Simulation summary

transition-state theory on r²SCAN+rVV10 run on clean Si(001)-2×1, reaction H2O(g) → OH* + H* (dissociative adsorption) at the two atoms of one dimer (bare Ge and bare Ge), 2.36 nm² cell (remark: this method missed its lab check on barriers; the adsorbed state is at another site) finished: log10 of the rate constant of crossing the barrier in s⁻¹ (from the adsorbed state, 400 °C) = 5.8, log10 of the rate constant of crossing the barrier in s⁻¹ (from the adsorbed state, 600 °C) = 7.4, log10 of the rate constant of crossing the barrier in s⁻¹ (from the adsorbed state, 800 °C) = 8.3, log10 of the rate constant of crossing the barrier in s⁻¹ (from the adsorbed state, 1000 °C) = 9.0
transition-state theory on HSE06-D3(BJ)//r²SCAN+rVV10 run on H-covered Si(001)-2×1, strained by +1.5% in its plane, reaction H* + H* → H2(g) (recombinative desorption) with one atom from each of two neighbouring top atoms that aren't dimerised (SiH-H and SiH-H), 2.44 nm² cell (remark: r2SCAN+rVV10 missed its lab check on barriers; a lower path may exist) finished: log10 of the rate constant of crossing the barrier in s⁻¹ (400 °C) = -4.4, log10 of the rate constant of crossing the barrier in s⁻¹ (600 °C) = 0.2, log10 of the rate constant of crossing the barrier in s⁻¹ (800 °C) = 3.1, log10 of the rate constant of crossing the barrier in s⁻¹ (1000 °C) = 5.1
transition-state theory on HSE06-D3(BJ)//r²SCAN+rVV10 with a ωB97M-V cluster correction run on amorphous SiO₂ surface with an OH density of 4.1 nm⁻², reaction O-H* + O-WCl4* → (O)2WCl3* + HCl (later ligand exchange; following O-H* + WCl5 → O-WCl4* + HCl; the grafted W is bonded to one O and one OH of the surface), surface cell area 1.45 nm² (remark: r2SCAN+rVV10 missed its lab check on barriers; a higher saddle may lie on the way; a lower path may exist; one patch of a glass that a learned potential made; the products lie above the transition state) finished: log10 of the rate constant of crossing the barrier in s⁻¹ (100 °C) = 3.8, log10 of the rate constant of crossing the barrier in s⁻¹ (200 °C) = 5.7, log10 of the rate constant of crossing the barrier in s⁻¹ (300 °C) = 6.9, log10 of the rate constant of crossing the barrier in s⁻¹ (400 °C) = 7.7